Calculated properties

interstitial F at the 52.2° Σ75 asymmetric GB in bcc Mo with (3 -4 0)/(2 -11 10) planes, position 2 in the MLIP stability order of 129 sites (most stable = 1), coverage of 0.67 solute atoms per nm²
functional: r2SCAN
remark: not checked against measurements
E_seg relative to the most stable site in bulk Mo (negative if bound): -3.13 eV